Simulation summary

Crystal	Space group	Case	Functional	no. of unpaired electrons for defect charge 0
ZrO₂ (zirconia)	P4₂/nmc	missing zirconium atom	r2SCAN with HSE06 band edges	2